When Ag16Cu8RuO32P7 in #1 is calculated with r2SCAN meta-GGA, the bulk elastic modulus is 76 GPa.
We ran r2SCAN meta-GGA on Ba3Ru2O7 in I4/mmm and found that its bulk elastic modulus is 135 GPa.
When scandium copper germanide (Sc2CuGe) in #11 is calculated with r2SCAN meta-GGA, the bulk elastic modulus is 94 GPa.
We ran r2SCAN meta-GGA on zirconium osmium oxide (Zr3OsO) in #63 and found that its bulk elastic modulus is 174 GPa.
We ran r2SCAN meta-GGA on potassium protactinium oxide (KPaO3) in #221 and found that its bulk elastic modulus is 144 GPa.
When Fe4GeC12O12S4 in #2 is calculated with r²SCAN+rVV10, the bulk elastic modulus is 10 GPa.
When HfGeTe in P4/nmm is calculated with DFT (PBEsol), the bulk elastic modulus is 104 GPa.
When HfTa5C6 in C2/m is calculated with r2SCAN meta-GGA, the bulk elastic modulus is 324 GPa.
We ran r2SCAN meta-GGA on In31GeN32 in #221 and found that its bulk elastic modulus is 184 GPa.
When lithium zinc gallium selenide (LiZn2GaSe4) in #121 is calculated with r²SCAN+rVV10, the bulk elastic modulus is 54 GPa.
We ran r²SCAN+U on potassium cerium manganese oxide (K2CeMnO4) in #13 and found that its bulk elastic modulus is 83 GPa.
We ran DFT-LDA on SrAu2Ge2 in I4/mmm and found that its bulk elastic modulus is 88 GPa.
We ran r2SCAN meta-GGA on Sc6Pt5Ag intermetallic in #71 and found that its bulk elastic modulus is 139 GPa.
When YGa3 intermetallic in #194 is calculated with r²SCAN+rVV10, the bulk elastic modulus is 80 GPa.
When Sb2AsTe2 in #12 is calculated with r²SCAN+D4, the bulk elastic modulus is 26 GPa.
We ran r2SCAN meta-GGA on Zr3GaO in Cmcm and found that its bulk elastic modulus is 153 GPa.